{"formula": "In-As bond oxidation intermediate of In(OH)2(H2O)-AsH2 (cluster model of InAs) with H2O2 in aqueous solution", "case": "6 further explicit waters, etchant at 1 mol/L, multistep oxidation; at this point: with the bond whole and a new group other than water on the metal", "xc": "B3LYP-D4/C-PCM", "In-As distance (bond to the leaving group) [Å]": 2.592}